{"formula": "β-LiAl", "case": "-0.75% biaxial strain in the (001) plane", "xc": "revPBE", "lowest zone-center optical phonon frequency (negative if imaginary) [cm-1]": 270.6}
{"formula": "KPb2PCl2", "sg": "P-6m2", "case": "at 4 GPa", "xc": "DFT-PBEsol", "lowest zone-center optical phonon frequency (negative if imaginary) [cm-1]": 52.35}
{"formula": "rh-In2O3", "case": "-1% biaxial strain in the (0001) plane", "xc": "DFT-PBE", "lowest zone-center optical phonon frequency (negative if imaginary) [cm-1]": 118.2}
{"formula": "Ge2Si", "sg": "#119", "case": "+2% biaxial strain in the (110) plane", "xc": "DFT-r2SCAN", "lowest zone-center optical phonon frequency (negative if imaginary) [cm-1]": 83.76}
{"formula": "ordered IrPtGe0.5Si1.5", "sg": "#6", "xc": "PET-OMAD-S (machine-learned potential)", "lowest zone-center optical phonon frequency (negative if imaginary) [cm-1]": 59.29}
{"formula": "Co2PtCuAl2", "sg": "#115", "xc": "EAM (force field)", "remark": "doubtful: it relaxed to a cell whose proportions differ from the given one's by over 8%", "lowest zone-center optical phonon frequency (negative if imaginary) [cm-1]": 47.61}
{"formula": "TlGaPAs", "sg": "Pmm2", "case": "+2% uniaxial strain along [001]", "xc": "PET-MAD-S 1.6 (machine-learned potential)", "lowest zone-center optical phonon frequency (negative if imaginary) [cm-1]": 52.14}
{"formula": "ordered GeS1.25Te0.25Se0.5", "sg": "#8", "xc": "PET-OMat-S (machine-learned potential)", "lowest zone-center optical phonon frequency (negative if imaginary) [cm-1]": 40.63}
{"formula": "WSi2O6", "sg": "#21", "xc": "DFT-PBEsol", "lowest zone-center optical phonon frequency (negative if imaginary) [cm-1]": 60.34}
{"formula": "stishovite (SiO2)", "sg": "P42/mnm", "case": "at 9 GPa", "xc": "DFT-PBE", "lowest zone-center optical phonon frequency (negative if imaginary) [cm-1]": 212.0, "average high-frequency dielectric constant": 3.425, "observed": "SiO2 (α-quartz, P3121) at ambient pressure: electronic permittivity = 2.4"}
{"formula": "MgHg5Se3Te3", "sg": "#156", "xc": "PET-OMat-S (machine-learned potential)", "lowest zone-center optical phonon frequency (negative if imaginary) [cm-1]": 15.00}
{"formula": "Hg2Mg2S3Se", "sg": "P3m1", "xc": "SevenNet-l3i5 (machine-learned potential)", "lowest zone-center optical phonon frequency (negative if imaginary) [cm-1]": 23.87}
{"formula": "PtPdSn8", "sg": "#21", "xc": "PET-OMat-S (machine-learned potential)", "lowest zone-center optical phonon frequency (negative if imaginary) [cm-1]": 45.66}
{"formula": "CdZn3S3Se", "sg": "P3m1", "xc": "vdW-DF", "lowest zone-center optical phonon frequency (negative if imaginary) [cm-1]": 42.16}
{"formula": "Ge3Hf3N8", "sg": "P-6", "xc": "PET-OMAD-S+D3(BJ) (machine-learned potential)", "lowest zone-center optical phonon frequency (negative if imaginary) [cm-1]": 50.70}
{"formula": "TaNbP2", "sg": "Imm2", "case": "+0.5% uniaxial strain along [100]", "xc": "DFT-PBE", "remark": "doubtful: the k-mesh, or the interpolation on it, may be too coarse", "lowest zone-center optical phonon frequency (negative if imaginary) [cm-1]": 156.5}